First-principles data

a-InGaZnO (In:Ga:Zn = 4:1:1), nearest metal to an H on metal at an O vacancy holding one H (charge -1; with two electrons trapped on metals)
functional: r²SCAN ΔSCF
remark: not checked against measurements; a learned potential made the glass; most sites may ionize in a larger cell; some sites include a lasting rearrangement of the glass; most sites are probably less stable than at charge +1
In 3d XPS BE shift variability between sites where the probed atom is In (1 SD, n = 4): 0.21 eV

α-PdCl2(110), reaction Pd* + 2 Cl* + 2 CO(g) → Pd vacancy + PdCl2(CO)2(g) at a top Pd atom (originally bonded to 4 Cl), 1.55 nm² cell
functional: RPBE//r²SCAN+rVV10
remark: not checked against measurements
total reaction energy per atom removed: -0.27 eV

interstitial H in amorphous In-Ga-Zn oxide (In:Ga:Zn = 2:1:1), mean over samples, Fermi level at the conduction band minimum, against ½H2
functional: r²SCAN
remark: a learned potential made the glass; the activation energy is too high, to judge by measurements
E_form,min + E_mig (long-range), charge +1: -0.07 eV

TeF + H⁻ channel of DEA to gaseous TeHF
functional: r²SCAN-D4//ωB97X-D3(BJ)
remark: not checked against measurements
E_th (thermochemical, 0 K): 1.91 eV

monoclinic (P21/c) ZrO2 with Ca on 3.12% of the cation sites and Ta on 6.25% of the cation sites, stress-free, one quasi-random Zr29Ta2CaO64 cell
functional: r²SCAN+rVV10
remark: not checked against measurements
shortest lattice parameter of the pseudocubic cell: 5.123 Å
middle pseudocubic lattice parameter: 5.229 Å
pseudocubic long-axis length: 5.282 Å

hexagonal gallium mononitride (space group P63mc, hexagonal), 1/3[-12-10](10-10) slip, short-spacing cut, adjacent atomic layers separated by 0.92 Å
functional: LDA on r²SCAN geometries
remark: not checked against measurements
unstable stacking fault energy γ_usf with relaxation only normal to the slip plane: 3180 mJ/m²

TaSi2 (space group P6222), Ti migration by the vacancy mechanism, on Ta's site, paired with a vacancy of Ta
functional: RPBE on r²SCAN geometries
remark: not checked against measurements; an upper bound; activation energies built on it missed their lab check
migration energy along [001]: 5.29 eV
upper limit on the migration energy for diffusion in all three dimensions: 5.33 eV
energy of the highest solute–vacancy exchange transition state above the lowest-energy solute–vacancy pair: 4.29 eV

Zn/Si co-doped rocksalt AlN with 12.5% Zn and 12.5% Si on the cation sites, σ = 0, single SQS configuration, Al36Zn6Si6N48
functional: r²SCAN+rVV10
mean atomic charge of Al from Bader analysis: 2.54 e
mean atomic charge of Si from Bader analysis: 3.14 e
mean atomic charge of Zn from Bader analysis: 1.22 e
mean atomic charge of N from Bader analysis: -2.45 e

a-InGaZnO (In:Ga:Zn = 5:1:3), O atom (bonded to 4 In; 3.50 Å from the defect) at an O vacancy (charge 0; the missing O was bonded to 4 In; nearest metals In at 1.8 Å, In at 2.2 Å, In at 2.3 Å, In at 2.5 Å and In at 3.7 Å)
functional: r²SCAN
remark: such values missed their lab check; a learned potential made the glass
¹⁷O quadrupole coupling C_Q (eQV_zz/h): -0.36 MHz
quadrupole asymmetry parameter η: 0.74

nitrogen–ruthenium neutral-atom pair in isolation, different orbitals for different spins, lowest state found
functional: scalar-relativistic LDA
remark: unlike r2SCAN's
excess of α over β electrons at an interatomic distance of 0.15 Å: 1

wurtzite AlN with 25% Zn and 25% Sn on the cation sublattice, zero external stress, random alloy modelled by one Al24Zn12Sn12N48 SQS, no domain walls
functional: DFT-LDA
remark: not checked against measurements
elastic stiffness constant C11: 306 GPa
elastic stiffness constant C12: 128 GPa
elastic stiffness constant C13: 104 GPa
elastic stiffness constant C33: 321 GPa
elastic stiffness constant C44: 79 GPa

a-SiO2 functionalized with OH at 4.1 groups/nm², C atom (in CH3Al; bonded to 3 H and Al) of the adsorbed product of the step O-H* + O-AlMe2* → (O)2AlMe* + CH4 (earlier: AlMe3 monomer binds at O-H and loses Me as CH4), surface concentration Γ = 0.69 nm⁻²
functional: r²SCAN on r²SCAN+rVV10 geometries
remark: one small patch, and a learned potential made the glass; the surface is metastable, as it has a lower form; the product may have lower forms
ground-state partial charge on C from Bader analysis: -0.76 e
net Bader charge of the core-ionized carbon atom, core-hole charge included: -1.40 e
change in adsorbate Bader electron population from the ground state to the core-hole state (overestimates electron transfer): 0.11

gas-phase ion-pair formation e⁻ + GeMeBr → GeMe⁺ + Br⁻ + e⁻
functional: ωB97M-V//ωB97X-D3(BJ)
remark: not checked against measurements
E_th (thermochemical, 0 K): 7.16 eV

cubic titanium(III) nitride (space group Fm-3m, cubic), Zn diffusion by exchange with a vacancy, replacing nitrogen, with a nitrogen-site vacancy as its partner
functional: RPBE on r²SCAN geometries
remark: not checked against measurements
impurity–vacancy binding energy (positive if attractive): 0.00 eV

forward reaction of the aqueous equilibrium HCl + [Al(OH)3(NH2)]⁻ ⇌ NH3 + [AlCl(OH)3]⁻, 1 M undissociated species in pure water, implicit solvent only
functional: LC-ωPBE-D3(BJ)/SMD//B3LYP-D4
remark: checked against only a few measurements
ΔG at 25 °C: -127.0 kJ/mol

clean (10-10) surface of AlN, F atom (bonded to N; one of 3 alike) of intact adsorbed NF3, surface concentration Γ = 1.08 nm⁻²
functional: r²SCAN+rVV10
remark: at best metastable, as a reacted form is lower
bond length d(F-N): 1.36 Å
height relative to the topmost heavy atom of the surface before adsorption: 2.4 Å

reaction SiF(OH)3(g) + e⁻ → SiF(OH)2⁺(g) + OH(g) + 2e⁻
functional: B2GP-PLYP-D3(BJ)//ωB97X-D3(BJ)
remark: not checked against measurements
E_th (thermochemical, 0 K): 13.24 eV

layered hexagonal AlN doped with 50 cat% Ga, held flat, σ = 0, single SQS configuration, Al24Ga24N48
functional: DFT-LDA
remark: not checked against measurements
energy difference from the wurtzite phase, E − E_wurtzite: 374.4 meV per formula unit

reduced-density amorphous InGaZnO4 (ρ = 5.53 g cm⁻³), O atom (bonded to 4 In; 3.56 Å from the defect) at interstitial H (charge -1; as a hydroxyl; nearest metals Zn at 2.4 Å, Ga at 2.4 Å, Ga at 2.5 Å, Ga at 2.6 Å and In at 2.7 Å)
functional: r²SCAN
remark: not checked against measurements; a learned potential made the glass; metals trap two of the electrons, and in HSE06 such forms are almost never as stable as charge +1; includes a lasting rearrangement of the glass; without the cell's charged background, about 0.2 eV higher per unit of positive charge; with the core hole its sign may differ
O 1s binding energy shift without final-state effects, relative to the O average in the defect-free film: 0.19 eV
ΔE_B(O 1s, initial state) with respect to the same site in the defect-free cell: -0.03 eV

gaseous RuCl3, name: ruthenium trichloride
functional: B2GP-PLYP-D3(BJ)//ωB97X-D3(BJ)
relative electronic energy of the doublet state (quartet = 0): 0.44 eV
E(sextet) − E(quartet): 0.38 eV

elemental silicon, C–vacancy pair, charge -1, spin 1/2, about Cs symmetry, nucleus: Si with 4 Si at 2.36 Å, 5.91 Å from the atom with the most spin, mean of 2 alike
functional: PBEsol on HSE06 geometries
Voronoi spin population of the atom: 0.016 electrons

a-InGaZnO (In:Ga:Zn = 2:1:2), Zn atom (bonded to 3 O and 1 H; to 4 O without the defect; 1.72 Å from the defect) at an O vacancy holding two H (charge 0; as two H on metals; the missing O was bonded to 1 In, 1 Ga and 2 Zn; nearest metals Zn at 2.0 Å, Zn at 2.0 Å, Ga at 2.5 Å, In at 2.8 Å and Zn at 3.1 Å)
functional: r²SCAN
remark: such values missed their lab check; a learned potential made the glass; includes a lasting rearrangement of the glass
⁶⁷Zn quadrupolar coupling constant C_Q: -14.7 MHz
quadrupole asymmetry parameter η: 0.29

gaseous GaMe2(PH3), name: dimethyl(phosphine)gallium
functional: ωB97M-V//ωB97X-D3(BJ)
cation relaxation energy (E_relaxed − E_neutral geometry): -0.92 eV
energy change of the anion on relaxation from the neutral geometry: -0.51 eV

2H-MoTe2 (space group P63/mmc), interstitial Cl
functional: r²SCAN+rVV10
nearest-neighbor Cl-Te distance (charge state +1): 2.32 Å
nearest-neighbor Cl-Te distance (charge state -1): 2.90 Å